Calculated properties

AuNbS₃ in #11, point defect Ru_Nb, 1 out of 6
functional: optPBE-vdW
calculated ε(lowest unoccupied) − ε(highest occupied): 0.000 eV

ordered ZrSnS₃.₅Se₀.₅ in #6, point defect Zrᵢ⁰, 24-atom supercell
functional: optB88-vdW
calculated ε(lowest unoccupied) − ε(highest occupied): 0.000 eV

ordered Si₀.₅Ge₀.₂₅Sn₀.₂₅ in #24, point defect Ga_Si (next to 2 Ge and 2 Si), 1 out of 16
functional: DFT-PBEsol
calculated ε(lowest unoccupied) − ε(highest occupied): 0.000 eV

RuAgF6 in P-31c, Fe substituting for Ru, 1 in 6
functional: HISS
calculated ε(lowest unoccupied) − ε(highest occupied): 0.909 eV
total spin moment ms of the cell: 18 μB
maximum atom-resolved spin moment: 3.536 μB

Mg₃Nb₆O₁₁ in #164, point defect Be_Mg (4-fold site), 1 out of 9
functional: DFT-PBEsol
calculated ε(lowest unoccupied) − ε(highest occupied): 0.178 eV

Ti2FePtSb2 in Fdd2, Si substituting for Sb, 1 in 8
functional: TPSSh
calculated ε(lowest unoccupied) − ε(highest occupied): 0.000 eV
total spin moment ms of the cell: 1 μB

InGaSTe in P-6m2, Sb substituting for Te, 1 in 8
functional: HSE06+D3(BJ)
calculated ε(lowest unoccupied) − ε(highest occupied): 0.000 eV

Ta3Al2C in P4132, P substituting for C, 1 in 4
functional: DFT-HSE06
calculated ε(lowest unoccupied) − ε(highest occupied): 0.000 eV

cubic double perovskite Ba₂UZnO₆, point defect U_Ba⁰, 40-atom supercell
functional: DFT-HSE06
calculated ε(lowest unoccupied) − ε(highest occupied): 1.871 eV
total spin moment ms of the cell: 4 μB
maximum atom-resolved spin moment: 1.127 μB

Ga₆Al₂N₅P₃ in #6, point defect C_P (site 1 of 3), 1 out of 6
functional: DFT-r2SCAN
calculated ε(lowest unoccupied) − ε(highest occupied): 0.000 eV

Ag₂HgSnSe₂Te₂ in #5, point defect Cd_Ag, 1 out of 8
functional: DFT-PBEsol
calculated ε(lowest unoccupied) − ε(highest occupied): 0.000 eV

Na₂NiVF₇ in #74, neutral vanadium-on-Ni antisite defect, 44-atom supercell
functional: DFT-PBEsol
remark: not the ground state; doubtful: the moment doesn't fit the electron count, so bands are partly filled on this k-mesh
calculated ε(lowest unoccupied) − ε(highest occupied): 0.000 eV

In5AsSb4 in Cm, neutral Sb vacancy (site 1 of 2), 30-atom cell
functional: DFT-HSE06
calculated ε(lowest unoccupied) − ε(highest occupied): 0.000 eV

In₂Al₅As₅Sb₂ in #8, point defect Sn_In (site 2 of 2), 1 out of 6
functional: rev-vdW-DF2
calculated ε(lowest unoccupied) − ε(highest occupied): 0.000 eV

Hf₂Zr₂VS₁₀ in #156, point defect Cl_S (site 2 of 10), 1 out of 30
functional: HSE06+D3(BJ)
remark: doubtful: the moment doesn't fit the electron count, so bands are partly filled on this k-mesh
calculated ε(lowest unoccupied) − ε(highest occupied): 0.000 eV
total spin moment ms of the cell: 2.5 μB
maximum atom-resolved spin moment: 1.482 μB

Cu₂ZnSiS₂Se₂ in #5, point defect I_S, 1 out of 8
functional: r2SCAN50
calculated ε(lowest unoccupied) − ε(highest occupied): 3.145 eV
total spin moment ms of the cell: 1 μB
maximum atom-resolved spin moment: 0.272 μB